DFT results

optB88-vdW run on YTaO4 [I-4m2], neutral O vacancy (next to 1 Ta and 2 Y), 30-atom cell (remark: doubtful) finished: total spin moment ms of the cell = 0.222 μB, largest single-site spin moment (m_max) = 0.060 μB
DFT (PBEsol) run on calcite-type indium borate, neutral boron vacancy, 40-atom cell finished: total spin moment ms of the cell = 3 μB, largest single-site spin moment (m_max) = 0.740 μB
r2SCAN meta-GGA run on ordered BaZr0.5Ti0.5O3 [Fm-3m, No. 225], antimony-for-zirconium substitution, 1 in 4 (remark: doubtful) finished: total spin moment ms of the cell = 0.408 μB, largest single-site spin moment (m_max) = 0.112 μB
DFT (PBE) run on tin diselenide, neutral selenium vacancy in a sheet, 36-atom cell (remark: doubtful) finished: total spin moment ms of the cell = 0.454 μB, largest single-site spin moment (m_max) = 0.019 μB
HSE06 hybrid DFT run on Al2NP [P3m1, No. 156], neutral aluminum interstitial, 36-atom cell (remark: doubtful) finished: total spin moment ms of the cell = 0.250 μB, largest single-site spin moment (m_max) = 0.010 μB
r2SCAN meta-GGA run on vacancy-ordered double perovskite Rb2SnCl6 [Fm-3m], Bi substituting for Sn, 1 in 4 finished: total spin moment ms of the cell = 1 μB, largest single-site spin moment (m_max) = 0.134 μB
DFT (PBEsol) run on sodium orthovanadate [I-42m, No. 121], neutral vanadium vacancy, 32-atom cell finished: total spin moment ms of the cell = 1 μB, largest single-site spin moment (m_max) = 0.177 μB
DFT (PBE) run on WMo3S6Se2 [Pmm2], Bi substituting for Se, 1 in 4 (remark: doubtful: the moment doesn't fit the electron count, so bands are partly filled on this k-mesh) finished: total spin moment ms of the cell = 0.886 μB, largest single-site spin moment (m_max) = 0.244 μB
mBJ run on YSc2N3 [I4/mmm, No. 139], carbon-for-nitrogen substitution (next to 5 Sc and 1 Y), 1 in 15 finished: total spin moment ms of the cell = 1 μB, largest single-site spin moment (m_max) = 0.352 μB
AM05 run on potassium aluminum molybdate [P-3m1, No. 164], neutral molybdenum interstitial, 36-atom cell finished: total spin moment ms of the cell = 2 μB, largest single-site spin moment (m_max) = 0.998 μB
PBE+D3 run on ordered Ge0.5Si2.5N4 [I-4, No. 82], neutral silicon vacancy (site 2 of 2), 28-atom cell finished: total spin moment ms of the cell = 4 μB, largest single-site spin moment (m_max) = 0.435 μB
DFT (PBEsol) run on lithium chloride [Immm, No. 71], selenium-for-chlorine substitution, under +1.5% of biaxial strain in the (110) plane, 1 in 27 finished: total spin moment ms of the cell = 1 μB, largest single-site spin moment (m_max) = 0.327 μB